Calculated properties

crystal; case; functional; remark; areal density of contacts between aluminum in the film and chromium in the electrode [per nm²]; minimum Al(film)–Cr(electrode) interatomic distance d_min [Å]; average Al(film)–Cr(electrode) contact distance [Å]
parallel-plate capacitor of wurtzite-type AlN(0001) with both Cr(001) plates grounded; 8 cation planes thick, bcc Cr strained to fit the film, abrupt single-domain model, at the interface that the polarization points toward; r2SCAN+rVV10; not checked against measurements; 37.7; 2.59; 2.79